DFT-LDA run on Mg5Co9P7 (space group P-6, #174), -1% [0001] uniaxial strain finished: density of states within about 0.4 eV of the Fermi energy = 0.628 states/eV per atom
GGA-PBEsol run on Fe5Pt3Ni2 (space group P4/mmm, #123), +1.5% [100] uniaxial strain finished: atomic volume = 12.6 A^3/atom
GGA-PBEsol run on K2Hg2BiSb (space group P-6m2, #187), pressurized to 2 GPa finished: atomic volume = 31.5 A^3/atom
PBE+U run on Cr2Fe3O8 (space group Cmce, #64) finished: formation enthalpy = -1.73 eV atom⁻¹